Simulation summary

B2GP-PLYP-D3(BJ)//ωB97X-D3(BJ) predicts that the gas-phase dissociative electron attachment e⁻ + GaH3(SMe2) → GaH2(SMe2) + H⁻ (remark: not checked against measurements) has a thermochemical threshold energy at 0 K of 2.92 eV.

PBE0-D3(BJ)//ωB97X-D3(BJ) gives e + BCl(OH₂) → Cl + B(OH₂)+ + 2e (dissociative ionization, gas phase) (remark: not checked against measurements) a thermochemical threshold energy at 0 K of 11.44 eV.

B2GP-PLYP-D3(BJ)//ωB97X-D3(BJ) predicts that the gas-phase dissociative electron attachment e⁻ + Me2O → OCH3 + CH3⁻ (parent molecule: dimethyl ether) (remark: not checked against measurements) has a thermochemical threshold energy at 0 K of 3.49 eV.

PBE0-D3(BJ)//ωB97X-D3(BJ) predicts that the EI fragmentation Rh(C₂H₄)(CO) + e⁻ → [C₂H₄]⁺ + Rh(CO) + 2e⁻ (gas phase) (remark: not checked against measurements) has a thermochemical threshold energy at 0 K of 11.68 eV.

r2SCAN-D4//ωB97X-D3(BJ) predicts that the InCl₂(CO)⁻ + Cl dissociation channel of electron attachment to an isolated InCl₃(CO) molecule (remark: not checked against measurements) has a thermochemical threshold energy at 0 K of 0.65 eV.

PBE0-D3(BJ)//ωB97X-D3(BJ) predicts that the gas-phase dissociative electron attachment e⁻ + BMe2Et → BMeEt + CH3⁻ (remark: not checked against measurements) has a thermochemical threshold energy at 0 K of 4.35 eV.

ωB97M-V//ωB97X-D3(BJ) gives the gas-phase ion-pair formation e⁻ + GeHI → GeI⁺ + H⁻ + e⁻ (remark: not checked against measurements) a thermochemical threshold energy at 0 K of 9.17 eV.

B2GP-PLYP-D3(BJ)//ωB97X-D3(BJ) predicts that the EI fragmentation IrCl₃(NH₂) + e⁻ → [NH₂]⁺ + IrCl₃ + 2e⁻ (gas phase) (remark: not checked against measurements; spin-contaminated) has a thermochemical threshold energy at 0 K of 13.60 eV.

ωB97M-V//ωB97X-D3(BJ) gives the reaction IrH(PF₃)₃(g) + e⁻ → Ir(PF₃)₃⁺(g) + H⁻(g) + e⁻ (remark: not checked against measurements) a thermochemical threshold energy at 0 K of 10.19 eV.

CCSD(T)//ωB97X-D3(BJ) gives the reaction AlH₂I(g) + e⁻ → AlHI⁺(g) + H⁻(g) + e⁻ (remark: not checked against measurements) a thermochemical threshold energy at 0 K of 9.89 eV.

CCSD(T)//ωB97X-D3(BJ) gives the gas-phase ion-pair formation e⁻ + ScEtCl2 → ScCl2⁻ + C2H5⁺ + e⁻ (remark: not checked against measurements; spin-contaminated) a thermochemical threshold energy at 0 K of 9.57 eV.

PBE0-D3(BJ)//ωB97X-D3(BJ) gives the gas-phase dissociative ionization e⁻ + TiMeCl3 → TiMeCl2 + Cl⁺ + 2 e⁻ (remark: not checked against measurements) a thermochemical threshold energy at 0 K of 17.13 eV.

r2SCAN-D4//ωB97X-D3(BJ) predicts that the gas-phase dissociative electron attachment e⁻ + ZrCp2Cl2 → ZrCpCl2 + Cp⁻ (remark: not checked against measurements) has a thermochemical threshold energy at 0 K of 1.85 eV.

r2SCAN-D4//ωB97X-D3(BJ) predicts that the gas-phase dissociative electron attachment e⁻ + AlMe(OMe)2 → Al(OMe)2 + CH3⁻ (remark: not checked against measurements) has a thermochemical threshold energy at 0 K of 3.44 eV.

r2SCAN-D4//ωB97X-D3(BJ) predicts that the gas-phase ion-pair formation e⁻ + GeMe3(NCO) → GeMe3⁺ + NCO⁻ + e⁻ (remark: not checked against measurements) has a thermochemical threshold energy at 0 K of 7.38 eV.

r2SCAN-D4//ωB97X-D3(BJ) gives the gas-phase dissociative ionization e⁻ + Nb(O)Me3 → NbMe3 + O⁺ + 2 e⁻ (remark: not checked against measurements) a thermochemical threshold energy at 0 K of 21.85 eV.

B2GP-PLYP-D3(BJ)//ωB97X-D3(BJ) gives the gas-phase dissociative ionization e⁻ + SnBr3I → SnBr3 + I⁺ + 2 e⁻ (remark: not checked against measurements) a thermochemical threshold energy at 0 K of 12.64 eV.

PBE0-D3(BJ)//ωB97X-D3(BJ) predicts that the gas-phase dissociative electron attachment e⁻ + InMe2(nPr) → InMe2 + nPr⁻ (remark: not checked against measurements) has a thermochemical threshold energy at 0 K of 2.58 eV.

r2SCAN-D4//ωB97X-D3(BJ) predicts that RuH₂(CO)₂⁻ formation from gaseous RuH₂(CO)₃ by electron-induced dipolar dissociation with loss of CO⁺ (remark: not checked against measurements) has a thermochemical threshold energy at 0 K of 14.03 eV.

PBE0-D3(BJ)//ωB97X-D3(BJ) gives the gas-phase dissociative electron attachment e⁻ + GaMe2(CH2SiMe3) → GaMe(CH2SiMe3)⁻ + CH3 (remark: not checked against measurements) a thermochemical threshold energy at 0 K of 2.06 eV.

B2GP-PLYP-D3(BJ)//ωB97X-D3(BJ) gives the gas-phase reaction e + GaCl₂(NC₄H₈) → GaCl(NC₄H₈) + Cl⁺ + 2e (ligand: pyrrolidino) (remark: not checked against measurements) a thermochemical threshold energy at 0 K of 17.22 eV.

ωB97M-V//ωB97X-D3(BJ) predicts that the PdBr⁻ + O dissociation channel of electron attachment to an isolated PdOBr molecule (remark: not checked against measurements) has a thermochemical threshold energy at 0 K of 0.08 eV.

PBE0-D3(BJ)//ωB97X-D3(BJ) predicts that P(CF₃)₂⁻ formation from gaseous P(CF₃)₃ by electron-induced dipolar dissociation with loss of CF₃⁺ (remark: not checked against measurements) has a thermochemical threshold energy at 0 K of 9.19 eV.

ωB97M-V//ωB97X-D3(BJ) gives the gas-phase ion-pair process e⁻ + Rh(CO)(PF₃) → Rh(CO)⁺ + PF₃⁻ + e⁻ (remark: not checked against measurements; unsure, as CCSD(T) disagrees) a thermochemical threshold energy at 0 K of 9.38 eV.